Calculated properties

β-gallia (C2/m), P substituting for O, on the O site with 4 Ga neighbours at a mean 2.01 Å, net spin 0 μB at charge +5 and 1 μB at charge +4 by DD-r²SCAN (remark: it has rearranged away from the named sites; the same atoms are lower as another defect; one charge is never the lowest (negative U); an unsure charge correction; the host also self-traps holes; such values missed their lab check) → vertical emission energy if radiative (hole capture at charge +4) 1.05 eV
ordered Hf$_{0.5}$Zr$_{0.5}$O$_2$ (Pc), Ag substituting for Hf, net spin 1 μB at charge -2 and 0 μB at charge -3 by DD-r²SCAN (remark: such values missed their lab check) → vertical emission energy if radiative (electron capture at charge -2) 2.05 eV, vertical photoionization energy (electron release from charge -3) 4.24 eV
alpha-aluminium oxide (R$\bar{3}$c), C substituting for O, net spin 0 μB at charge +6 and 1 μB at charge +5, in a metastable form at charge +5 by DD-r²SCAN (remark: it has rearranged away from the named sites; one charge is never the lowest (negative U); the same atoms are lower as another defect; an unsure charge correction; such values missed their lab check) → vertical emission energy if radiative (electron capture at charge +6) 4.40 eV, vertical photoionization energy (electron release from charge +5) 8.32 eV, vertical emission energy if radiative (hole capture at charge +5) 1.83 eV, vertical photoionization energy (hole release from charge +6) 5.75 eV
cubic gallium(III) arsenide, Ga antisite on the As site complexed with interstitial H, net spin 1 μB at charge 0 and 0 μB at charge -1 by DFT (r2SCAN) (remark: such energies were too low in their lab check) → vertical emission energy if radiative (electron capture at charge 0) 0.48 eV, vertical photoionization energy (hole release from charge 0) 0.48 eV
hafnium dioxide (Pca2$_1$), C substituting for O, on the O site with 4 Hf neighbours at a mean 2.18 Å, net spin 0 μB at charge +6 and 1 μB at charge +5, in a metastable form at charge +6 by hybrid DFT (HSE06) (remark: it has rearranged away from the named sites; one charge is never the lowest (negative U); an unsure charge correction; a lower structure may be missing; such energies were too low in their lab check) → vertical emission energy if radiative (electron capture at charge +6) 2.11 eV, vertical photoionization energy (hole release from charge +6) 3.98 eV
monoclinic zirconium oxide (P2$_1$/c), Se substituting for O, on the O site with 4 Zr neighbours at a mean 2.21 Å, net spin 0 μB at charge +4 and 1 μB at charge +3, in a metastable form at charge +3 by HISS (remark: it has rearranged away from the named sites; one charge is never the lowest (negative U); the host also self-traps holes; such values missed their lab check) → vertical emission energy if radiative (hole capture at charge +3) 1.04 eV, vertical photoionization energy (hole release from charge +4) 5.42 eV
hexagonal gallium(III) nitride, Sc substituting for Ga complexed with a N interstitial, net spin 2 μB at charge +1 and 1 μB at charge 0 by DD-r²SCAN (remark: such values missed their lab check) → vertical emission energy if radiative (electron capture at charge +1) 0.74 eV, vertical photoionization energy (electron release from charge 0) 3.06 eV, vertical emission energy if radiative (hole capture at charge 0) 0.63 eV, vertical photoionization energy (hole release from charge +1) 2.95 eV